Calculated properties

1. Ta5V in Cmmm: r²SCAN lowest optical phonon at the zone centre (negative if imaginary) 79.23 cm⁻¹
2. KTlPb2Cl6 in R3, +3% biaxial strain in the (10-10) plane, other dimensions held: GGA-PBEsol lowest optical phonon at the zone centre (negative if imaginary) 34.39 cm⁻¹, mean electronic relative permittivity 3.746, long-wavelength refractive index (mean over directions) 1.935